DFT results

compound	space group	system	method	calculated electronic band gap [eV]
Zr3C2O	C2/m	(010) surface, 9.8 Å film	HISS	0.00
Y6AsN2S2	C2/m	(110) surface, 15.9 Å film	GGA-PBEsol	0.00
CoIrGe2	P4/mmm	-	GGA-PBEsol	0.00
Pd8ZnIn2	-	(110) film, about 12 Å thick (on the ordered crystal's own axes), with Tl for the outermost In	HISS	0.00
TaZr2Si2(100) surface	P4/mbm	13.7 Å slab	HSE	0.00
AlYN2	Pna21	-	optB88-vdW	2.41
La2Ir2Pt2P3	I-4m2	-	SOGGA	0.00
Heusler NbCo2Al	Fm-3m	-	HSE12s	0.00
Ti2CoSe4(001) surface	C2/m	10.7 Å slab	PBEsol+DMFT	0.00
KIrSe2	R-3m	(11-20) surface, 7.7 Å film	N12-SX	1.20
ordered YGa1.5Al1.5(0001) surface	R-3m	9.3 Å slab	MS0	0.00
BiGdO4	P21/c	-	HSE	2.01
ordered Mg0.4Cd0.2Zn0.4Se(11-20) surface	R3m	6.2 Å slab	HSE	2.96
Pb7S5Se2(100) surface	P-1	8.2 Å slab	HSE	1.72
VTa2NbC4	R3m	(11-20) surface, 7.7 Å film	HSE	0.00
Cu8Ag(0001) surface	R-3	18.8 Å slab	HSE	0.00
Pt3Sc2Mg2	R-3m	-	HSE	0.00
Al2Pd8Sb(100) surface	C2/m	13.2 Å slab	HSE	0.00
Ti2WCu	P4/mmm	-	r²SCAN	0.00
Co2Sb3	R-3c	(10-11) surface, 10.5 Å film	HSE	0.00
Co5NiAl6	Immm	-	HISS	0.00
AgIn	P6/mmm	-	GGA-PBEsol	0.00
ordered Cd0.5Zn0.5Si0.5Ge0.5As2	I-4	-	vdW-DF3-opt2	0.19
CdSiSb2	-	(110)-oriented slab, around 9 Å in thickness, indices relative to the ordered structure's axes	HSE	0.69